First-principles data

[HISS] Ca5Au4Ge (P4/mmm), (110) surface, 10.0 Å film: density of states within about 0.2 eV of the Fermi energy = 0.472 states/eV per atom
[DFT (PBEsol)] orthorhombic Pd₆CuZn₂(100) (Fmmm, #69), 6.0 Å thick film: density of states within about 0.2 eV of the Fermi energy = 0.759 states/eV per atom
[HSE06 hybrid DFT] tetragonal Ti₃MoGa₂ (P4/mmm, #123): calculated band-gap energy = 0.0 eV
[HSE06 hybrid DFT] orthorhombic Nb₃B₄(010) (Immm, #71), 4.9 Å thick film (remark: doubtful: it includes the strain energy of another functional's geometry): surface energy γ = 4.1 J m-2
[PET-OMat-S (machine-learned potential)] cubic TaWCr₂ (Fm3̄m, #225), chromium-site iron, substituted fraction x = 1/16: substitutional energy = 0.0 eV
[PET-MAD-S 1.6 (machine-learned potential)] rhombohedral ordered Ge₀.₅₆₂₅Si₀.₄₃₇₅ (R3m, #160), neutral germanium vacancy (site 5 of 9), in the germanium-rich limit, using a cell of 48 atoms: E_form = 2.6 eV
[HSE06 hybrid DFT] monoclinic Ga₃Al₃P₄As₂ (Pm, #6), neutral gallium vacancy (next to 4 P), 24-atom simulation cell (remark: doubtful: a missing or small moment may come from starting with too little spin, or none): calculated largest eigenvalue gap in the neighborhood of the Fermi level = 1.621 eV, calculated energy gap between occupied and unoccupied states = 0.000 eV
[r2SCAN meta-GGA] tetragonal AuGeAs₂ (I4̄2d, #122), neutral arsenic vacancy, supercell size: 32 atoms, reference: pure elements: E_form = 1.5 eV